## Si-on-C substitution near the interface of a nitrided SiO₂ layer on 4H-SiC(11-20), 4-fold Si-coordinated site in 4H-SiC, 2.1 Å away from interface 2
r2SCAN results
remark: one site in one model; the same calculation in HSE06 missed its lab check
spacing of the (q/q−1) and (q+1/q) charge transition levels, U_eff = ε(q/q−1) − ε(q+1/q), at q = +1: 0.52 eV

## O_i near the a-ZrO₂/a-Al₂O₃ interface, in a-Al₂O₃, 1.5 Å from interface 1, bonded to 1 Al + 3 Zr for q = +2 and 3 Al + 1 Zr for q = -2
HISS results
remark: one site in one model; includes a wider rearrangement of the stack; not converged with the cell's size; the same calculation in HSE06 missed its lab check
spacing of the (q/q−1) and (q+1/q) charge transition levels, U_eff = ε(q/q−1) − ε(q+1/q), at q = -1: -2.00 eV

## near-interface O vacancy in HfO₂/GaAs(110), a-HfO₂, 4.2 Å from interface 1 = upper GaAs(110) surface in contact with HfO₂, 4×Hf coordination
HISS results
remark: one site in one model; includes a wider rearrangement of the stack; not converged with the cell's size; the same calculation in HSE06 missed its lab check
spacing of the (q/q−1) and (q+1/q) charge transition levels, U_eff = ε(q/q−1) − ε(q+1/q), at q = 0: 1.35 eV

## C in place of Si close to the boundary between the Al₂O₃ film and the 4H-SiC(0001) substrate, 0.6 Å from the Al₂O₃/4H-SiC(000-1) interface (C face, interface 2), on the SiC side, site bonded to 4 C
HSE06 results
remark: one site in one model; includes a wider rearrangement of the stack; this method missed its lab check
spacing of the (q/q−1) and (q+1/q) charge transition levels, U_eff = ε(q/q−1) − ε(q+1/q), at q = +1: 0.18 eV
spacing of the (q/q−1) and (q+1/q) charge transition levels, U_eff = ε(q/q−1) − ε(q+1/q), at q = 0: -0.34 eV

## O vacancy near the interface of SiO₂ on Si-strained Si₀.₇₅Ge₀.₂₅(110), interface 2, depth 2.6 Å into a-SiO₂, 2 silicon neighbors
HISS results
remark: one site in one model; the carrier is trapped on other atoms nearby; its rebonding leaves an atom further out short of a bond; the same calculation in HSE06 missed its lab check
spacing of the (q/q−1) and (q+1/q) charge transition levels, U_eff = ε(q/q−1) − ε(q+1/q), at q = +1: -1.14 eV

## near-interface Ga vacancy in a pseudomorphic Al₀.₅Ga₀.₅N/GaN(0001) heterostructure, 1.6 Å into Al₀.₅Ga₀.₅N from interface 1, Ga-face (0001) GaN against Al₀.₅Ga₀.₅N, site bonded to 4 N
r2SCAN results
remark: one site in one model; a broken-symmetry spin state; the same calculation in HSE06 missed its lab check
spacing of the (q/q−1) and (q+1/q) charge transition levels, U_eff = ε(q/q−1) − ε(q+1/q), at q = 0: 0.92 eV

## near-interfacial O_i defect in a SiO₂/Si₃N₄ stack, 1.5 Å from interface 2 in a-Si₃N₄, bonded to 3 Si for q = +2 and to 2 Si for q = -2
HISS results
remark: one site in one model; includes a wider rearrangement of the stack; the defect moves or rebonds away from this site; the same calculation in HSE06 missed its lab check
spacing of the (q/q−1) and (q+1/q) charge transition levels, U_eff = ε(q/q−1) − ε(q+1/q), at q = +1: 0.60 eV

## Si vacancy near the interface of HfO₂/SiO₂ on (110)-oriented Si, 0.6 Å into the Si from interface 4, the lower (110) face of Si against SiO2, at a site bonded to 1 O + 3 Si
TASK results
remark: one site in one model; the defect moves or rebonds away from this site; includes a wider rearrangement of the stack; not converged with the cell's size; the same calculation in HSE06 missed its lab check
spacing of the (q/q−1) and (q+1/q) charge transition levels, U_eff = ε(q/q−1) − ε(q+1/q), at q = +1: -0.21 eV
spacing of the (q/q−1) and (q+1/q) charge transition levels, U_eff = ε(q/q−1) − ε(q+1/q), at q = 0: 1.38 eV
spacing of the (q/q−1) and (q+1/q) charge transition levels, U_eff = ε(q/q−1) − ε(q+1/q), at q = -1: 0.03 eV

## interstitial O near the interface of Al2O3 on GaN(0001), 3.8 Å into the amorphous Al2O3 from interface 1, the Ga face, (0001), of GaN against Al2O3, bonded to 2 Al + 1 O at charge 0, bonded to 3 Al at charge -2
r2SCAN results
remark: one site in one model; the same calculation in HSE06 missed its lab check
spacing of the (q/q−1) and (q+1/q) charge transition levels, U_eff = ε(q/q−1) − ε(q+1/q), at q = -1: -0.26 eV

## interstitial H near the interface of SiO2 on relaxed Si0.5Ge0.5(001), 0.3 Å deep in Si₀.₅Ge₀.₅ from interface 1, bonded to 2 Si in the +1 charge state and to 1 Si in the -1 state
TASK results
remark: one site in one model; the same calculation in HSE06 missed its lab check
spacing of the (q/q−1) and (q+1/q) charge transition levels, U_eff = ε(q/q−1) − ε(q+1/q), at q = 0: -0.44 eV

## an Al vacancy near the interface of pseudomorphic Al0.25Ga0.75N on GaN(0001), 1.6 Å into the Al0.25Ga0.75N from interface 1, the Ga face, (0001), of GaN against Al0.25Ga0.75N, at a site bonded to 4 N
HISS results
remark: one site in one model; the defect moves or rebonds away from this site; a broken-symmetry spin state; the same calculation in HSE06 missed its lab check
spacing of the (q/q−1) and (q+1/q) charge transition levels, U_eff = ε(q/q−1) − ε(q+1/q), at q = +2: -1.24 eV
spacing of the (q/q−1) and (q+1/q) charge transition levels, U_eff = ε(q/q−1) − ε(q+1/q), at q = +1: 1.11 eV

## near-interface O vacancy in a-SiO₂/β-Ga₂O₃(-201), interface 1, depth 5.7 Å into a-SiO₂, 2 silicon neighbors
HISS results
remark: one site in one model; not converged with the cell's size; the same calculation in HSE06 missed its lab check
spacing of the (q/q−1) and (q+1/q) charge transition levels, U_eff = ε(q/q−1) − ε(q+1/q), at q = +1: -1.96 eV

## near-interfacial V_Si center in a Si₂N₂O-on-Si(001) stack, site with 4 bonded Si neighbours, 5.0 Å into Si from interface 2
r2SCAN results
remark: one site in one model; a nearby site is lower; a lower state of another sort isn't counted; the carrier is trapped on other atoms nearby; the same calculation in HSE06 missed its lab check
spacing of the (q/q−1) and (q+1/q) charge transition levels, U_eff = ε(q/q−1) − ε(q+1/q), at q = -1: 0.53 eV

## O interstitial (O_i) near the interface, o-Hf₀.₅Zr₀.₅O₂(100) on a-SiO₂, 0.4 Å into the orthorhombic Hf0.5Zr0.5O2 from interface 2, bonded to 1 Hf + 1 Si + 1 Zr at charge +2, bonded to 1 Hf + 1 Si + 1 Zr at charge -2
HSE06 results
remark: one site in one model; the defect moves or rebonds away from this site; this method missed its lab check
spacing of the (q/q−1) and (q+1/q) charge transition levels, U_eff = ε(q/q−1) − ε(q+1/q), at q = 0: 1.89 eV
spacing of the (q/q−1) and (q+1/q) charge transition levels, U_eff = ε(q/q−1) − ε(q+1/q), at q = -1: -1.89 eV

## Si vacancy near the interface of nitrided SiO2 on Si(110), site with 4 bonded Si neighbours, 2.7 Å into Si from interface 1
r2SCAN results
remark: one site in one model; a nearby site is lower; a lower state of another sort isn't counted; the defect moves or rebonds away from this site; includes a wider rearrangement of the stack; its rebonding leaves an atom further out short of a bond; the same calculation in HSE06 missed its lab check
spacing of the (q/q−1) and (q+1/q) charge transition levels, U_eff = ε(q/q−1) − ε(q+1/q), at q = -1: 0.05 eV

## vacant N site near the interface of Si₃N₄ on both polar faces of GaN, interface 2 between GaN (N face, (000-1)) and amorphous Si₃N₄, 2.2 Å into the Si₃N₄, 3 Si nearest neighbours
HISS results
remark: one site in one model; not converged with the cell's size; the same calculation in HSE06 missed its lab check
spacing of the (q/q−1) and (q+1/q) charge transition levels, U_eff = ε(q/q−1) − ε(q+1/q), at q = 0: 0.65 eV

## Zn substituting for Hf near the a-HfO₂/a-InGa₃Zn₂O₈ interface, interface 2, depth 0.9 Å into a-HfO₂, 6 oxygen neighbors
HISS results
remark: one site in one model; includes a wider rearrangement of the stack; involves a charge at which the stack's own anions bond to each other; not converged with the cell's size; the same calculation in HSE06 missed its lab check
spacing of the (q/q−1) and (q+1/q) charge transition levels, U_eff = ε(q/q−1) − ε(q+1/q), at q = +1: -0.92 eV
spacing of the (q/q−1) and (q+1/q) charge transition levels, U_eff = ε(q/q−1) − ε(q+1/q), at q = 0: 1.97 eV

## an O vacancy near the interface of HfO2 on In-terminated InP(001), 3.3 Å into the amorphous HfO2 from interface 1, the upper cation-terminated (001) face of InP against HfO2, at a site bonded to 4 Hf
HSE06 results
remark: one site in one model; not converged with the cell's size; a lower structure may be missing; this method missed its lab check
spacing of the (q/q−1) and (q+1/q) charge transition levels, U_eff = ε(q/q−1) − ε(q+1/q), at q = +1: -2.72 eV

## an O vacancy near the interface of Al2O3 on Ga-terminated GaAs(001), 0.1 Å into the amorphous Al2O3 from interface 2, the lower cation-terminated (001) face of GaAs against Al2O3, at a site bonded to 1 Al + 2 Ga
HISS results
remark: one site in one model; a lower structure may be missing; the same calculation in HSE06 missed its lab check
spacing of the (q/q−1) and (q+1/q) charge transition levels, U_eff = ε(q/q−1) − ε(q+1/q), at q = +1: -0.83 eV

## N substituting for O near the a-HfO₂/a-InGaZn₄O₇ interface, interface 2, depth 0.7 Å into a-HfO₂, 3 hafnium neighbors
HISS results
remark: one site in one model; includes a wider rearrangement of the stack; not converged with the cell's size; its depth differs with its charge; the same calculation in HSE06 missed its lab check
spacing of the (q/q−1) and (q+1/q) charge transition levels, U_eff = ε(q/q−1) − ε(q+1/q), at q = +2: 0.31 eV

## O vacancy near the a-Al₂O₃/monolayer-MoS₂ interface, interface 2, depth 4.8 Å into a-Al₂O₃, 3 aluminum neighbors
HSE06+D3(BJ) results
remark: one site in one model; a lower structure may be missing; this method missed its lab check
spacing of the (q/q−1) and (q+1/q) charge transition levels, U_eff = ε(q/q−1) − ε(q+1/q), at q = +1: 0.05 eV

## Ge vacancy near the interface of pseudomorphic Si on Si0.75Ge0.25(001), d_int = 7.5 Å in Si₀.₇₅Ge₀.₂₅ (interface #1), 1NN shell: 2 Ge, 2 Si
r2SCAN results
remark: one site in one model; includes a wider rearrangement of the stack; the same calculation in HSE06 missed its lab check
spacing of the (q/q−1) and (q+1/q) charge transition levels, U_eff = ε(q/q−1) − ε(q+1/q), at q = +1: 0.15 eV
spacing of the (q/q−1) and (q+1/q) charge transition levels, U_eff = ε(q/q−1) − ε(q+1/q), at q = 0: 0.34 eV

## interstitial H near the Ge(111)/GeO₂ interface, 6.2 Å into Ge, measured from interface 1, 2 Ge bonds (q = +1), 1 Ge bonds (q = -1)
TASK results
remark: one site in one model; the same calculation in HSE06 missed its lab check
spacing of the (q/q−1) and (q+1/q) charge transition levels, U_eff = ε(q/q−1) − ε(q+1/q), at q = 0: -0.31 eV

## interstitial O near the interface of amorphous HfO2 on amorphous Al2O3, 5.8 Å into the amorphous HfO2 from interface 1, bonded to 3 Hf + 1 O at charge +2, bonded to 4 Hf at charge -2
r2SCAN results
remark: one site in one model; includes a wider rearrangement of the stack; the defect moves or rebonds away from this site; not converged with the cell's size; its depth differs with its charge; the same calculation in HSE06 missed its lab check
spacing of the (q/q−1) and (q+1/q) charge transition levels, U_eff = ε(q/q−1) − ε(q+1/q), at q = 0: 0.47 eV
spacing of the (q/q−1) and (q+1/q) charge transition levels, U_eff = ε(q/q−1) − ε(q+1/q), at q = -1: -0.35 eV

## O_i near the a-Al₂O₃/a-InGa₃Zn₂O₈ interface, 6.9 Å from interface 2 in a-InGa₃Zn₂O₈, bonded to 2 O for q = +2 and to 1 Ga + 2 In for q = -2
TASK results
remark: one site in one model; includes a wider rearrangement of the stack; the defect moves or rebonds away from this site; not converged with the cell's size; its depth differs with its charge; the same calculation in HSE06 missed its lab check
spacing of the (q/q−1) and (q+1/q) charge transition levels, U_eff = ε(q/q−1) − ε(q+1/q), at q = 0: -0.56 eV
spacing of the (q/q−1) and (q+1/q) charge transition levels, U_eff = ε(q/q−1) − ε(q+1/q), at q = -1: 0.17 eV

## N_O in amorphous In-Ga-Zn-O (In:Ga:Zn = 2:2:1), O site, first coordination shell in the undefected structure: 2 Ga (1.85, 1.86 Å) + 1 In (2.25 Å)
r2SCAN results
remark: a learned potential made the glass; not checked against measurements, and a related check on crystals missed; a single hole may be bound too weakly; one site in one model; includes a lasting rearrangement of the glass
correlation energy U: 0.13 eV

## interstitial H near the interface of HfO2 on GaN(0001), 4.6 Å into the amorphous HfO2 from interface 2, the N face, (000-1), of GaN against HfO2, bonded to 1 O at charge +1, bonded to 3 Hf at charge -1
HSE06 results
remark: one site in one model; the H stays a proton, with its electrons on the stack's own atoms; this method missed its lab check
spacing of the (q/q−1) and (q+1/q) charge transition levels, U_eff = ε(q/q−1) − ε(q+1/q), at q = 0: -2.42 eV

## Hf on Si's site near the interface of HfO2 on Si(001), 1.3 Å into the Si from interface 2, the lower (001) face of Si against HfO2, at a site bonded to 4 Si
r2SCAN results
remark: one site in one model; includes a wider rearrangement of the stack; not converged with the cell's size; its depth differs with its charge
spacing of the (q/q−1) and (q+1/q) charge transition levels, U_eff = ε(q/q−1) − ε(q+1/q), at q = +1: -0.82 eV

## V_Ga near the Al₂O₃/In₀.₅Ga₀.₅As(001) interface with As termination, 8.3 Å into the In₀.₅Ga₀.₅As from interface 1, the upper As-terminated (001) face of In₀.₅Ga₀.₅As against Al₂O₃, site bonded to 4 As
HISS results
remark: one site in one model; the defect moves or rebonds away from this site; not converged with the cell's size; a broken-symmetry spin state; the same calculation in HSE06 missed its lab check
spacing of the (q/q−1) and (q+1/q) charge transition levels, U_eff = ε(q/q−1) − ε(q+1/q), at q = 0: -0.33 eV
spacing of the (q/q−1) and (q+1/q) charge transition levels, U_eff = ε(q/q−1) − ε(q+1/q), at q = -1: -0.43 eV

## single oxygen vacancy near the interface between (100)-oriented orthorhombic HfO₂ and the amorphous SiO₂ beneath it, interface 2, depth 5.9 Å into a-SiO₂, 2 silicon neighbors
r2SCAN results
remark: one site in one model; the same calculation in HSE06 missed its lab check
spacing of the (q/q−1) and (q+1/q) charge transition levels, U_eff = ε(q/q−1) − ε(q+1/q), at q = +1: -1.45 eV

## an O vacancy near the interface of amorphous La2O3 on amorphous HfO2, 1.2 Å into the amorphous La2O3 from interface 1, at a site bonded to 1 Hf + 3 La
HSE06 results
remark: one site in one model; this method missed its lab check
spacing of the (q/q−1) and (q+1/q) charge transition levels, U_eff = ε(q/q−1) − ε(q+1/q), at q = 0: 0.71 eV
spacing of the (q/q−1) and (q+1/q) charge transition levels, U_eff = ε(q/q−1) − ε(q+1/q), at q = -1: 0.23 eV

## near-interface O vacancy in Al₂O₃/Si(001), 0.5 Å into amorphous Al₂O₃ from interface 2 = lower (001) Si face against Al₂O₃, 1 Al + 1 Si coordinated site
r2SCAN results
remark: one site in one model; includes a wider rearrangement of the stack; not converged with the cell's size; a lower structure may be missing; the same calculation in HSE06 missed its lab check
spacing of the (q/q−1) and (q+1/q) charge transition levels, U_eff = ε(q/q−1) − ε(q+1/q), at q = +1: -1.42 eV